First-principles data

formula  symmetry  case  theory  remark  energy of substitution [eV]
orthorhombic SnS  Pnma  As_Sn defect, 1 out of 16  r2SCAN  doubtful  1.85
YAgIn5  P4/mmm  Cd_In defect (12-fold site), 1 out of 20  PBEsol  -  -0.08
CuBiSe2  Pnma  As_Se defect (4-fold site), 1 out of 16  optB86b-vdW  doubtful: it includes the strain energy of another functional's geometry  1.05
CdSnPSb  I212121  vanadium-for-Sn substitution, 1 out of 8  HSE06  -  0.25
LaTi2Rh2  I4/mmm  Lu_La defect, 1 out of 5  r2SCAN+rVV10  -  0.02
CdAs2  I4122  Cu_As defect, 1 out of 16  MACE-MPA-0 (machine-learned potential)  -  1.37
In3Ga2Al3As8  Cm  Se_As defect (site 4 of 8), 1 out of 24  r2SCAN  doubtful  0.37
Sr2In  P31m  Hg_In defect (6-fold site), 1 out of 9  PBEsol  -  -0.21
TiPd5Sb  P4/mmm  Pb_Sb defect, 1 out of 4  OFR2  doubtful: it includes the strain energy of another functional's geometry  0.42
Ca2TiRh4As3  P-4m2  P_As defect (4-fold site), 1 out of 9  PBEsol  -  -0.41
orthorhombic-II HfO2  -  Pd_Hf defect, 1 out of 8  PET-OMat-S (machine-learned potential)  -  10.35
Zr3Ti3SiAs2  P31m  Bi_As defect, 1 out of 6  LDA  doubtful: it includes the strain energy of another functional's geometry  2.44
Hf2MoZn2  Cmmm  W substituting for Mo, 1 in 7  r2SCAN+SOC  doubtful: it includes the strain energy of another functional's geometry  0.39
La2Au3Cu  Pmm2  Pt substituting for Au (next to 3 Au), 1 in 12  r2SCAN  -  -0.43
Pd9Ag2Sn  P4/mmm  Cd substituting for Sn, 1 in 4  r2SCAN  -  0.72
HfTiS2Se2  C2/m  N_S defect, 1 out of 12  SG4  doubtful: it includes the strain energy of another functional's geometry  0.80